Calculated properties

| formula | system | method | remark | electric quadrupole coupling constant C_Q of the O-17 nucleus [MHz] |
|---|---|---|---|---|
| a-InGaZnO4 | O atom (bonded to 1 Ga and 3 Zn at 1.87 to 2.15 Å), quenched, defect-free, sample ID 2 | r2SCAN with semicore states | such values missed their lab check; a learned potential made the glass | 2.58 |